formula & space group & functional & ρ [g cm⁻³] & formation energy ΔE$_{cp}$ relative to the most competing phases [meV/atom] & cohesive energy of the solid [eV/atom] & electronic density of states at the Fermi level N(E$_{F}$) [per eV per atom] \\
\hline
orthorhombic AlSc$_{8}$ & Cmcm, no. 63 & r2SCAN & 3.03 & 61 & 4.05 & 0.75 \\